Simulation summary

1. a single Co adatom on Si(100)-(2×1), with one H on each dimer atom: r2SCAN+rVV10 (remark: the saddle lies beneath the surface) d$_{min}$(adatom–Si) at the saddle point of the lowest-energy hopping path 2.19 angstrom, adatom height at the transition state of the easiest hop, relative to the clean surface's outermost atom -2.34 angstrom
2. lone Y adatom on the bare (010) face of NiSi (space group No. 62 in the Pnma setting, b shortest): r2SCAN+rVV10 (remark: the thin slab distorts; the surface is metastable, as it has a lower form) d$_{min}$(adatom–Si) at the saddle point of the lowest-energy hopping path 2.61 angstrom, adatom height at the transition state of the easiest hop, relative to the clean surface's outermost atom 1.75 angstrom, net Bader charge at the saddle point of the lowest-energy hopping path 1.48 e, absolute Hirshfeld spin moment of the adatom at the saddle point of the easiest hop 0.00 μB